| Compound | Space group | Case | Method | Remark | Result |
|---|---|---|---|---|---|
| Zn$_{5}$S$_{2}$Se$_{2}$Te | I$\bar{4}$m2, No. 119 | - | GGA-PBEsol | - | incompressibility 66 GPa |
| RbKCa2P2 | P4mm | on the lattice of RbKCa2As2 | WC | - | theoretical bandgap 1.30 eV |
| CuPtF$_{6}$ | R$\bar{3}$, No. 148 | - | GGA-PBEsol | - | polycrystalline transverse sound velocity 1.542 km/s; θ$_{D}$ from elastic constants 223.1 K |
| InAlPAs | R3m, No. 160 | (0001) plane strained biaxially by +1% | PBEsol on HSE06 bands+SOC | doubtful | component of the hole mobility tensor normal to the strained plane at 300 K 149.9 cm²/(V s) |